Computed values

Ba₃Zn (space group Pnma, no. 62); r²SCAN; field gradient Vzz (Zn) 1.76 ×10²¹ V/m²; field gradient's asymmetry (Zn) 0.84; quadrupole coupling size (Zn) 5.20 MHz; highest NQR line (Zn) 1.41 MHz
ordered GeTe₀.₈Se₀.₂ (space group C2/m, no. 12), electron transport; HSE06 with spin–orbit coupling; Seebeck coefficient at 600 K (doping 1e+21 per cm³) -126 μV/K
Cs2La10Os2Br17 (space group C2/m); r²SCAN+rVV10; nearest neighbours (La–Os) 2.75 Å; nearest neighbours (La–Br) 3.02 Å; nearest neighbours (Cs–Br) 3.87 Å
WO3 (space group P-421m), Ta on W's site, in the growth that favours it most; r²SCAN with HSE06 band edges (remark: The perfect crystal gains by a distortion that a defect or a carrier set off in another calculation, so it is probably unstable at 0 K, and these numbers are for the undistorted form); formation energy with Fermi level at valence band top (charge -1) 2.38 eV